With HSE06@PBE, we obtain for the (010) facet of orthorhombic Cd2HgSTe2 (Imm2, orthorhombic) (8.9 Å thin film) a computed band gap E_g of 1.43 eV.